Crystal, Symmetry, System, Method, Remark, Result
"Si(111), with one F on each top Si atom", -, "etch step (*Si)3Si• + FNO(g) → (*Si)3SiF + NO(g) (the dangling bond taking F from FNO), 1.15 nm² cell", HSE06-D3(BJ)//r2SCAN+rVV10 with a ωB97M-V cluster correction, not checked against measurements, "E_rxn, isolated reactants to isolated products -3.13 eV; E(adsorbed products) − E(separated reactants) -3.22 eV; E_des of the gaseous product 0.09 eV"
gas-phase reaction TaF4(OEt) → TaF4(OH) + C2H4, -, -, r2SCAN-D4//PBE0-D3(BJ), not checked against measurements, Δ‡H at 298 K (one step) 207.4 kJ mol⁻¹
yttrium-doped wurtzite GaN (33.3% of cation sites), -, "zero external stress, single Ga32Y16N48 SQS cell, lowest-lying free (unconstrained) switching path found, 48-f.u. cell", DFT (PBEsol), not checked against measurements, polarization reversal barrier 51.1 meV per formula unit
amorphous Si3N4 with 4.3 NH2 and 4.3 NH per nm², -, "reaction N-H* + MoO2Cl2 → N-MoO2Cl* + HCl at a full inhibitor layer of butylamine (bound by BuNH2 → C4H11N*; 1.7 per nm²), 1.16 nm² cell, gas at 10 Pa", transition-state theory on HSE06-D3(BJ)//r2SCAN+rVV10, not checked against measurements; an unconfirmed saddle; its edge-sharing tetrahedra may be unusually reactive; one patch of a glass that a learned potential made; the slab has a lower form; with estimated vibrations, "log k (base 10, k in s⁻¹) for the surface reaction from the adsorbed state at 400 °C 9.1"
single Sb atom on suspended 1H-MoS2 monolayer with a 21.8° 5-7 tilt grain boundary having Mo-Mo bonds, -, -, RPBE on r2SCAN+rVV10 geometries, the same calculation in r2SCAN+rVV10 missed its lab check, "E_ads at the most favorable site, referenced to the isolated atom, positive for binding 1.16 eV; most favourable site energy, adatom on the perfect sheet taken as zero -1.36 eV"
splitting of CH3OH* into co-products CH3* and OH* on the (211) face of iridium, -, -, harmonic transition-state theory on optB88-vdW//rev-vdW-DF2, the same calculation in rev-vdW-DF2 missed its lab check on barriers, "200 °C forward rate constant, log10(k/s⁻¹) -1.7; 300 °C forward rate constant, log10(k/s⁻¹) 0.8; 400 °C forward rate constant, log10(k/s⁻¹) 2.6; log10(k_rev/s⁻¹) at 300 °C, per site at unit coverages -9.3; log10 γ at 300 °C, γ = reaction probability per gas-surface collision -7.6"
PtPb, P63/mmc, -, r2SCAN meta-GGA, not checked against measurements, Pt s-orbital share of the PDOS at EF 8 %; Pt p-state weight in the summed PDOS at EF 2 %; Pt-d fraction of the projected DOS at the Fermi energy 33 %; Pb s-orbital share of the PDOS at EF 13 %; Pb p-state weight in the summed PDOS at EF 44 %
amorphous In-Zn oxide (In:Zn = 1:3), -, "O atom (neighbours In at 2.05 Å (which has 6 O), In at 2.08 Å (4 O), In at 2.16 Å (6 O); 2.49 Å from the defect) at an O vacancy holding two H (charge +1; as two H on metals; the missing O was bonded to 1 In and 3 Zn; nearest metals In at 1.9 Å, Zn at 2.1 Å, Zn at 2.2 Å, Zn at 2.4 Å and In at 3.3 Å)", LAK on r2SCAN geometries, a learned potential made the glass; the structure isn't a minimum in HSE06; this form is never the stable one in HSE06, ¹⁷O isotropic hyperfine coupling constant -19.6 MHz; principal ¹⁷O HFCC (smallest in magnitude) -9.1 MHz; intermediate-magnitude ¹⁷O A-tensor principal component -9.4 MHz; largest-magnitude principal value of the ¹⁷O hyperfine tensor -40.2 MHz
the aqueous equilibrium [Al(H2O)6]³⁺ + C7H3NO4²⁻ ⇌ [Al(C7H3NO4)(H2O)3]⁺ + 3 H2O, -, "ligand, in any protonation state: dipicolinate", r2SCAN-D4/SMD//B3LYP-D4 with no outer waters, the same calculation in ωB97M-V/SMD missed its lab check; the method's mean absolute error on like measurements is 8.8 log units, log₁₀ K_bind (25 °C) 27.8
TaCl5 on the bare surface of amorphous InGaZnO4, -, 0.86 intact molecules per nm², ωB97M-V//r2SCAN+rVV10, "not checked against measurements; partly dissociated, with a bond stretched by over 18%; one small patch, and a learned potential made the glass; a bond of the surface opens", adsorption energy (negative if bound) -3.78 eV
clean W(110), -, "surface W atom (bonded to 10 W, and to Si and I of the adsorbate; 0.1 Å above the adsorbate-free surface's top heavy atom; one of 2 alike) beside reacted SiH2I2 (split into SiH2 (on W) and 2 × I (on W)), θ = 0.88 nm⁻²", r2SCAN+rVV10, other products may be lower, shortest W–W bond 2.72 Å; longest W–W bond length 3.27 Å; interatomic distance of the W-Si bond (substrate to adsorbate) 2.49 Å; interatomic distance of the W-I bond (substrate to adsorbate) 2.87 Å
interstitial H near the interface of Al2O3 on Si(001), -, "0.2 Å into the Si from interface 2, the lower (001) face of Si against Al2O3, bonded to 1 O at charge +1, bonded to 1 Si at charge -1", TASK, one site in one model; a metastable level in HSE06; the same calculation in HSE06 missed its lab check, thermodynamic transition level ε(+1/0) relative to the Si valence band maximum 0.41 eV; thermodynamic transition level ε(0/-1) relative to the Si valence band maximum 0.14 eV